Simulation summary

NiFeSr₂O₆ [Fm3̄m], neutral oxygen vacancy, 40-atom cell, chemical potentials of the pure elements by HSE06 hybrid DFT (remark: doubtful: it includes the strain energy of another functional's geometry) → E_form -0.8 eV
Fe₄ZrHf₂Ge₄ [C2/m], neutral antisite hafnium on the germanium sublattice (6-fold site), 33-atom cell, chemical potentials of the pure elements by PET-OMat-S (machine-learned potential) → E_form 1.9 eV
MnCrWNb [F4̄3m], neutral tungsten vacancy, 32-atom cell, chemical potentials of the pure elements by WC (remark: doubtful: it includes the strain energy of another functional's geometry) → E_form 4.1 eV
In₂Pt₉W [P4/mmm], neutral antisite platinum on the indium sublattice, 24-atom cell, chemical potentials of the pure elements by HSE06 hybrid DFT (remark: doubtful: it includes the strain energy of another functional's geometry) → E_form 2.1 eV
Ge5S2Se2Te [Cm], neutral Ge vacancy (next to 4 S, 1 Se and 1 Te), 30-atom cell, from the pure elements by BLYP (remark: doubtful: it includes the strain energy of another functional's geometry) → E_form -0.1 eV
Mn4C [Pm-3m], neutral Mn vacancy (14-fold site), 40-atom cell, C-rich by SevenNet-l3i5 (machine-learned potential) → E_form 0.5 eV
TiZrSi [P4/nmm], neutral interstitial nitrogen atom, 24-atom cell, chemical potentials of the pure elements by DFT (PBEsol) → E_form -2.6 eV
Rh₄TiMg₃ [P4/mmm], neutral magnesium vacancy (site 1 of 3), 32-atom cell, chemical potentials of the pure elements by HSE06 hybrid DFT (remark: doubtful: it includes the strain energy of another functional's geometry) → E_form 3.9 eV
Pt₄S₄Se₃Te [Pm], neutral platinum vacancy (site 3 of 4), 24-atom cell, chemical potentials of the pure elements by r2SCAN+D3(BJ) → E_form 2.7 eV
YHBrI, neutral bromine vacancy in a sheet, 36-atom cell, chemical potentials of the pure elements by DFT-LDA (remark: doubtful: it includes the strain energy of another functional's geometry) → E_form 4.2 eV
AlIn₃P₃As [Pmm2], neutral arsenic vacancy, 32-atom cell, chemical potentials of the pure elements by DFT-LDA (remark: doubtful) → E_form 2.3 eV
Co₆IrTi [P4/mmm], neutral cobalt vacancy (next to 8 Co and 4 Ir), 32-atom cell, chemical potentials of the pure elements by DFT (PBEsol) → E_form 1.9 eV
TiZrHf₂O₈ [P4̄2m], neutral interstitial fluorine atom, 24-atom cell, chemical potentials of the pure elements by DFT (PBEsol) → E_form 0.6 eV
AlGa₂InAs₄ [I4̄], neutral interstitial indium, 40-atom cell, chemical potentials of the pure elements by DFT (PBEsol) → E_form 3.5 eV
AlPtMg [Pnma], neutral magnesium vacancy, 24-atom cell, chemical potentials of the pure elements by r2SCAN+rVV10 (remark: doubtful: it includes the strain energy of another functional's geometry) → E_form 2.4 eV
GaMnMg₁₄ [P6̄m2], neutral antisite manganese on the magnesium sublattice (next to 12 Mg), 48-atom cell, chemical potentials of the pure elements by r2SCAN+rVV10 (remark: doubtful: it includes the strain energy of another functional's geometry) → E_form 0.2 eV
CuAg₂Mg [I4̄m2], neutral interstitial hydrogen atom, 36-atom cell, chemical potentials of the pure elements by HSE06 hybrid DFT (remark: doubtful: it includes the strain energy of another functional's geometry) → E_form 0.6 eV
WIrRh2 [Amm2], neutral Rh vacancy (site 3 of 3), 32-atom cell, from the pure elements by r2SCAN meta-GGA → E_form 2.3 eV
CuNi₃Ca₂Si₂ [P3m1], neutral silicon vacancy (next to 3 Cu and 3 Ni), 32-atom cell, chemical potentials of the pure elements by r2SCAN+rVV10 → E_form 3.3 eV
BiGaSnTe [R3m], neutral Bi vacancy, 28-atom cell, from the pure elements by HSE06+D3(BJ) (remark: doubtful: it includes the strain energy of another functional's geometry) → E_form 1.4 eV
Co₅CrAs [P4/mmm], neutral antisite chromium on the arsenic sublattice, 28-atom cell, chemical potentials of the pure elements by DFT (PBEsol) → E_form 2.7 eV
AgK₅O₂Cl₂ [Cmmm], neutral potassium vacancy (13-fold site), 30-atom cell, chemical potentials of the pure elements by r2SCAN+D4 (remark: doubtful: it includes the strain energy of another functional's geometry) → E_form 2.7 eV
Hf4AuSnN2 [P-6m2], neutral Hf-on-Sn antisite, 32-atom cell, from the pure elements by HSE06 hybrid DFT (remark: doubtful: it includes the strain energy of another functional's geometry) → E_form 0.5 eV
Ca4Ni3Bi8 [P-4m2], neutral Bi vacancy (site 1 of 4), 30-atom cell, from the pure elements by optB88-vdW (remark: doubtful: it includes the strain energy of another functional's geometry) → E_form 0.8 eV